Calculated properties

## YCu₂Zn [Pnma], (100) facet, 3.4-Å-thick slab
HSE06 hybrid DFT results
remark: doubtful: it includes the strain energy of another functional's geometry
specific surface energy: 1.29 J m⁻²

## Mg₃Ag₂Ga₉ [C2/m]
WC results
remark: doubtful
DOS within ~0.4 eV of EF: 0.278 states/eV per atom

## Ba₂YbTaO₆ [I4/mmm], neutral Ba monovacancy, supercell size: 30 atoms, reference: pure elements
PET-OMat-S (machine-learned potential) results
formation enthalpy: 7.98 eV

## LaTa₆Sn₆ [P6/mmm], neutral native La interstitial, calculated in a cell of 26 atoms
DFT (PBEsol) results
DOS within ~0.4 eV of EF: 0.452 states/eV per atom